Calculated properties

## baddeleyite-type hafnium(IV) oxide, complex of an Al atom occupying a Hf lattice site and Cu in an interstitial position, charge +1, spin 1/2, about C1 symmetry, nucleus: O with 1 Cu at 1.92 Å and 3 Hf at 2.12 to 2.18 Å, 1.92 Å from the atom with the most spin
PBEsol on HSE06 geometries results
isotropic ¹⁷O hyperfine coupling a: -23.0 MHz
axial ¹⁷O hyperfine coupling b (A∥ = a + 2b): -16.0 MHz
quadrupole coupling eQVzz/h of ¹⁷O: -3.18 MHz
net spin on the atom (in its Voronoi cell): 0.094 electrons

## alpha-aluminum(III) oxide [#167], complex of a C atom occupying an Al lattice site and a Zr atom occupying an Al lattice site, charge +1, spin 1/2, about C3 symmetry, nucleus: O with 1 C at 1.39 Å and 3 Al at 1.96 to 2.21 Å, 1.39 Å from the atom with the most spin, mean of 3 alike
PBEsol on HSE06 geometries results
remark: this charge is never the stable one
isotropic ¹⁷O hyperfine coupling a: -31.8 MHz
axial ¹⁷O hyperfine coupling b (A∥ = a + 2b): -12.3 MHz
quadrupole coupling eQVzz/h of ¹⁷O: -8.70 MHz
net spin on the atom (in its Voronoi cell): 0.070 electrons